Simulation summary

Calculations on an O vacancy near the interface of amorphous SiO2 on monolayer MoS2 (6.1 Å into the amorphous SiO2 from interface 1, at a site bonded to 2 Si) with HSE06+D3(BJ) (remark: one site in one model; a metastable level; this method missed its lab check) yield a (+2/+1) charge transition level above the VBM of monolayer MoS2 of 0.65 eV, a (+2/+1) charge transition level relative to the monolayer MoS2 CBM, measured downward of 1.47 eV, a (+2/+1) charge transition level above the VBM of amorphous SiO2 of 3.38 eV, a separation between the amorphous SiO2 conduction-band edge and the +2/+1 trap level, EC − Et of 4.10 eV, a (+1/0) charge transition level above the VBM of monolayer MoS2 of 0.09 eV and a (+1/0) charge transition level relative to the monolayer MoS2 CBM, measured downward of 2.03 eV.